Computed values

We ran HSE06 on r2SCAN geometries on an In atom (bonded to 6 O at 2.10 to 2.40 Å) in low-density amorphous structure of InGaZnO4 at 5.53 grams per cubic centimetre (quenched structure 3, no defects) (remark: such values missed their lab check, which had only other elements; a learned potential made the glass) and found that its quadrupole coupling C_Q of ¹¹⁵In is 189 MHz.